Calculated properties

compound	theory	remark	result
Gd$_2$O$_3$(110) (Ia-3)/SrTiO$_3$(110) (Pm-3m) interface	r2SCAN+rVV10	-	interfacial work of separation 1.30 J m⁻²; shortest interfacial contact distance 2.27 Å; dipole potential step across the interface -0.44 eV
P-3m1 Sb2Te(0001) on F-43m CuCl(110)	r2SCAN+rVV10	this method failed a lab check: work of separation	interfacial work of separation 0.28 J m⁻²
I-42d MgGeP2(110) on I-42d CdSiAs2(110)	r2SCAN+rVV10	-	interfacial work of separation 1.72 J m⁻²; shortest interfacial contact distance 2.26 Å; potential energy step across the interfacial dipole layer -0.09 eV
Ir(110) (Fm-3m)/TmNiSb(110) (F-43m) interface	r2SCAN+rVV10	this method failed a lab check: work of separation	interfacial work of separation 3.74 J m⁻²
CaPtF$_6$(01-12) (R-3)/SrO$_2$(001) (I4/mmm) interface	r2SCAN+rVV10	-	interfacial work of separation 0.30 J m⁻²; shortest interfacial contact distance 2.56 Å; dipole potential step across the interface 0.53 eV
Ca$_3$PN(110) (Pm-3m)/RbTbSe$_2$(10-14) (R-3m) interface	r2SCAN+rVV10	-	interfacial work of separation 0.49 J m⁻²; shortest interfacial contact distance 2.92 Å; dipole potential step across the interface -0.44 eV
TaGe$_2$(0001) (P6$_2$22)/TeO$_3$(0001) (R-3c) interface	r2SCAN+rVV10	this method failed a lab check: work of separation	interfacial work of separation 4.55 J m⁻²
AgCoO$_2$(0001) (P6$_3$/mmc)/MoS$_2$(0001) (R3m) interface	r2SCAN+rVV10	-	interfacial work of separation 1.20 J m⁻²; shortest interfacial contact distance 2.29 Å; dipole potential step across the interface -0.60 eV
ZrNi$_3$(10-10) (P6$_3$/mmc)/GeS(100) (Pnma) interface	r2SCAN+rVV10	this method failed a lab check: work of separation	interfacial work of separation 2.20 J m⁻²
BeS(111)B (F-43m)/V$_2$O$_5$(001) (P2$_1$/m) interface	r2SCAN+rVV10	-	interfacial work of separation 0.59 J m⁻²; shortest interfacial contact distance 1.55 Å; dipole potential step across the interface -0.76 eV
Pm-3m NbRh3(111) on P6/mmm LaZn5(0001)	r2SCAN+rVV10	-	interfacial work of separation 4.27 J m⁻²; shortest interfacial contact distance 2.57 Å; ΔΦ (film relative to the substrate) 0.40 eV
Au(111) on B-ended ScB2(0001) (aluminium diboride structure)	r2SCAN+rVV10	-	interfacial work of separation 2.60 J m⁻²; contact angle 0 deg; film–substrate separation 2.11 Å